Simulation summary

crystal	symmetry	system	method	defect formation energy [eV]
MnFe6CoB4	Cmm2	neutral Fe vacancy (next to 4 B, 10 Fe and 1 Mn), 36-atom cell, from the pure elements	r2SCAN	2.15